We ran GGA-PBEsol on Ti2CuGa (P4/mmm) (remark: doubtful) and found that its average Fermi velocity is 2.765 10⁵ m/s.
We ran vdW-DF-cx on L12 TiPd3 (uniaxial [001] strain of -1.6%) and found that its average Fermi velocity is 2.553 10⁵ m/s, its strain-induced change in total energy is 2.224 meV atom⁻¹ and its uniaxial tensile stress (negative in compression) is -2.946 GPa.
When TiSe (P-6m2) is calculated with r²SCAN+rVV10, the average Fermi velocity is 2.448 10⁵ m/s.
When TiRuAgCu (I-4m2) is calculated with RPBE, the average Fermi velocity is 2.925 10⁵ m/s.
When hcp Re (at 10 gigapascals) is calculated with optB88-vdW (remark: doubtful), the average Fermi velocity is 5.232 10⁵ m/s.
We ran GGA-PBE on alpha-Zr (uniaxial [11-20] strain of -1.2%) (remark: doubtful) and found that its average Fermi velocity is 2.983 10⁵ m/s.
When beta1-Ni3Si is calculated with AM05, the average Fermi velocity is 1.672 10⁵ m/s.
When CsCl-type PdCu (at 20 gigapascals) is calculated with GGA-PBE, the average Fermi velocity is 3.889 10⁵ m/s, the Drude ħω_p (rms average over x, y and z) is 6.190 eV and the direction-averaged ρλ is 8.335 10⁻¹⁶ Ω m².
We ran r²SCAN on L12 ScGa3 (Pm-3m) (-2.25% biaxial strain in the (111) plane) (remark: doubtful) and found that its average Fermi velocity is 6.338 10⁵ m/s.
When L11 PtCu (R-3m) (+4.5% uniaxial strain along [0001], other dimensions held) is calculated with GGA-PBEsol, the average Fermi velocity is 7.713 10⁵ m/s, the Drude ħω_p (rms average over x, y and z) is 7.051 eV, the free-carrier plasma energy in the ab plane is 7.752 eV, the c-axis Drude plasma frequency is 5.383 eV, the direction-averaged ρλ is 8.066 10⁻¹⁶ Ω m² and the bulk resistivity × MFP, basal plane is 6.879 10⁻¹⁶ Ω m².
When ZrAl2 (P6/mmm) is calculated with r²SCAN, the average Fermi velocity is 6.903 10⁵ m/s.
We ran DFT-LDA on D022 VAl3 and found that its average Fermi velocity is 2.148 10⁵ m/s.
We ran DFT-LDA on AuCu3-type YIn3 (under biaxial strain of -4.5% in the (001) plane, other dimensions fixed) (remark: doubtful) and found that its average Fermi velocity is 6.783 10⁵ m/s.
When RuCu2Al (F-43m) is calculated with r²SCAN, the average Fermi velocity is 5.357 10⁵ m/s, the Drude ħω_p (rms average over x, y and z) is 4.808 eV and the direction-averaged ρλ is 13.46 10⁻¹⁶ Ω m².
We ran GGA-PBE on CaSn (Cmcm) (remark: doubtful) and found that its average Fermi velocity is 4.094 10⁵ m/s.
We ran LDA+SOC on L12 Ni3Sn and found that its average Fermi velocity is 1.479 10⁵ m/s.